Calculated properties

RuAl in Pm-3m, free-standing 1.04 nm thick (100) film, 7 atomic layers, both faces Al-terminated | PBEsol on rescaled r2SCAN geometries | Fermi-level DOS per atom: 0.531 states/(eV atom)
cubic Ta in Im3̄m, freestanding [100]-oriented nanowire, 0.79 nm in diameter,, 9 atoms/cell | r2SCAN (remark: magnetic here, unlike the bulk, perhaps spuriously; functionals differ widely on its moments; its moments gain little, and may vanish with more k-points) | Fermi-level DOS per atom: 1.24 states/(eV atom)
cubic TiN in Fm3̄m, H randomly substituted for N, 2.9 defects per 100 lattice sites, i.e. 6% of the N sublattice | r2SCAN on PBEsol geometries | Fermi-level DOS per atom: 0.39 states/(eV atom)
Au in Fm-3m, free-standing 1.24 nm thick (100) film, 6 atomic layers | r2SCAN | Fermi-level DOS per atom: 0.265 states/(eV atom)
Mo in Im-3m, free-standing 0.6 nm diameter [111] nanowire, 5 atoms per repeat | PBEsol + non-self-consistent spin-orbit coupling on rescaled r2SCAN geometries | Fermi-level DOS per atom: 0.942 states/(eV atom)
cubic Al₃Sc in Pm3̄m, unsupported 0.47-nm-thick nanosheet with (111) faces, made, 2 ML thick | RPBE on rescaled r2SCAN geometries | Fermi-level DOS per atom: 1.10 states/(eV atom)
orthorhombic NiSi in Pnma, freestanding [100]-oriented nanowire, 1.09 nm in diameter,, 40 atoms/cell, cell formula Ni₂₀Si₂₀ | PBEsol on rescaled r2SCAN geometries (remark: partly reconstructed from the ideal cut) | Fermi-level DOS per atom: 0.339 states/(eV atom)
orthorhombic RhSi in Pnma, unsupported 0.32-nm-thick nanosheet with (001) faces, made, 4 atomic planes, both surfaces ending in Si 0.93 Å above the adjacent Rh plane as cut | PBEsol + non-self-consistent spin-orbit coupling on rescaled r2SCAN geometries (remark: the relaxation wasn't fully converged; functionals differ widely on its moments) | Fermi-level DOS per atom: 1.69 states/(eV atom)
hexagonal MoP in P6̄m2, freestanding [21̄1̄0]-oriented nanowire, 1.58 nm in diameter,, 44 atoms/cell, cell formula Mo₂₂P₂₂ | RPBE on rescaled r2SCAN geometries (remark: functionals differ widely on its moments) | Fermi-level DOS per atom: 0.652 states/(eV atom)
orthorhombic IrSi in Pnma, randomly distributed Si vacancies, 6.0 defects per 100 lattice sites, i.e. 12% of the Si sublattice | r2SCAN on PBEsol geometries (remark: a cell changed shape, which a film might not allow) | Fermi-level DOS per atom: 0.27 states/(eV atom)
tetragonal MoSi₂ in I4/mmm, B randomly substituted for Si, 12.2 defects per 100 lattice sites, i.e. 18% of the Si sublattice | LDA on PBEsol geometries | Fermi-level DOS per atom: 0.33 states/(eV atom)
cubic CoAl in Pm3̄m, freestanding [100]-oriented nanowire, 0.78 nm in diameter,, 12 atoms/cell, cell formula Al₆Co₆ | PBEsol | Fermi-level DOS per atom: 0.654 states/(eV atom)
orthorhombic Al₃Ni in Pnma, randomly distributed Ni vacancies, 6.2 defects per 100 lattice sites, i.e. 25% of the Ni sublattice | PBEsol | Fermi-level DOS per atom: 0.31 states/(eV atom)
hexagonal Ru in P6₃/mmc, Al randomly substituted for Ru, 12.0 for every 100 atomic sites of the perfect crystal | r2SCAN on PBEsol geometries | Fermi-level DOS per atom: 0.81 states/(eV atom)
cubic CoSi₂ in Fm3̄m, unsupported 0.75-nm-thick nanosheet with (110) faces, made, slab of 4 atomic layers, ordered N adlayer (5 atoms/nm²) on the top surface | r2SCAN | DOS at EF per conductor atom: 0.492 states/(eV atom)
hexagonal TaN in P6̄m2, C randomly substituted for N, 2.9 defects per 100 lattice sites, i.e. 6% of the N sublattice | PBEsol | Fermi-level DOS per atom: 0.19 states/(eV atom)
cubic Rh in Fm3̄m, unsupported 0.27-nm-thick nanosheet with (110) faces, made, 2 ML thick | RPBE on rescaled r2SCAN geometries | Fermi-level DOS per atom: 1.39 states/(eV atom)
cubic Cu in Fm3̄m, freestanding [100]-oriented nanowire, 1.35 nm in diameter,, 45 atoms/cell | RPBE on rescaled r2SCAN geometries | Fermi-level DOS per atom: 0.288 states/(eV atom)
amorphous W₆₅P₃₅ (a-W₆₅P₃₅), quenched from the melt | LDA on PBEsol geometries (remark: a learned potential made the glass) | DOS(EF): 0.56 states/(eV atom)
orthorhombic PtSi in Pnma, random distribution of interstitial oxygen, 6.0 for every 100 atomic sites of the perfect crystal | PBEsol (remark: the perfect host distorts too; many defects may have changed form on relaxing) | Fermi-level DOS per atom: 0.24 states/(eV atom)
amorphous Mo₈₀N₂₀ (a-Mo₈₀N₂₀), quenched from the melt | PBEsol (remark: a learned potential made the glass) | DOS(EF): 0.71 states/(eV atom)
orthorhombic HfAl in Cmcm, randomly distributed Hf vacancies, 6.2 defects per 100 lattice sites, i.e. 12% of the Hf sublattice | PBEsol | Fermi-level DOS per atom: 0.65 states/(eV atom)
Mo3Al in Pm-3n, antisite disorder, long-range order parameter 0.00, where 1 is ordered and 0 random | r2SCAN on PBEsol geometries | Fermi-level DOS per atom: 0.64 states/(eV atom) | excess energy per atom over the defect-free crystal: 0.273 eV/atom
cubic NiAl in Pm3̄m, unsupported 1.21-nm-thick nanosheet with (110) faces, made, 6 ML thick | r2SCAN | Fermi-level DOS per atom: 0.423 states/(eV atom)